Calculated properties

* Pt4Ge (space group No. 87): DFT-r2SCAN magnetization M 0.0 Bohr magnetons per atom
* kyanite-type Al2GeO5 (space group No. 2): DFT-HSE06 computed minimum direct band gap 6.06 eV, computed SOC-corrected band gap 5.99 eV